Within optB86b-vdW, hafnium titanium chromium silicide (Hf$_{3}$TiCr$_{2}$Si$_{4}$) in Amm2 (remark: doubtful: it includes the strain energy of another functional's geometry) is found to have an enthalpy of mixing ΔH$_{mix}$ from the P4/mbm end members Hf$_{2}$CrSi$_{2}$ and Ti$_{2}$CrSi$_{2}$ of 7.572 meV/atom.
hafnium titanium chromium silicide (HfTiCrSi$_{2}$) in Cmmm was studied in HSE06 (remark: doubtful: the cell and its end members may not have kept one structure), where its enthalpy of mixing ΔH$_{mix}$ from the P4/mbm end members Hf$_{2}$CrSi$_{2}$ and Ti$_{2}$CrSi$_{2}$ equals 10.42 meV/atom.